Calculated properties

* a-Si3N4 with 4.3 NH2/nm² and 4.3 NH/nm², surface N atom (bonded to Si, and to Mo of the adsorbate; 0.6 Å below the adsorbate-free surface's top heavy atom) beside reacted MoF6 (split into F5Mo (on N) and F (on Si)), coverage 0.86 × 10¹⁴ cm⁻²: r2SCAN ΔSCF on r2SCAN+rVV10 geometries (remark: its lab check passed, but had no case like this; one small patch, and a learned potential made the glass; the surface is metastable, as it has a lower form; other products may be lower; less sure, as electrons probably drifted into a level that the hole pulls down) binding energy Eb of the nitrogen 1s level with respect to the vacuum level of the surface without adsorbates (calibrated to one measured line) 401.43 eV, ΔEB(N 1s) relative to the substrate line 0.42 eV, core-hole screening contribution to the N 1s BE shift relative to the substrate signal -0.37 eV
* a-HfO2 functionalized with OH at 6.7 groups/nm², N atom (bonded to 2 C and Hf, and to Hf of the surface) of intact adsorbed HfCp(NMe2)3, coverage 0.84 × 10¹⁴ cm⁻²: PBEsol ΔSCF on r2SCAN+rVV10 geometries (remark: its lab check passed, but had no case like this; one small patch, and a learned potential made the glass; at best metastable, as a reacted form is lower; a bond of the surface opens) binding energy Eb of the nitrogen 1s level with respect to the vacuum level of the surface without adsorbates (calibrated to one measured line) 402.86 eV